low-density amorphous InGaZnO4 (5.24 g/cm³) with one O atom replaced by Cl (at an O site originally bonded to Ga at 1.82 Å, Ga at 1.89 Å, Zn at 2.03 Å) was studied in HSE06 hybrid DFT (remark: a learned potential made the glass; not checked against measurements; one site in one model), where its incorporation energy of ½Cl2 into the O vacancy (initial charge 0, final charge +1, Fermi energy at the CBM, negative if exothermic) equals -2.80 eV and its incorporation energy of ½Cl2 into the O vacancy (initial charge +2, final charge +1, Fermi energy at the CBM, negative if exothermic) equals -2.31 eV.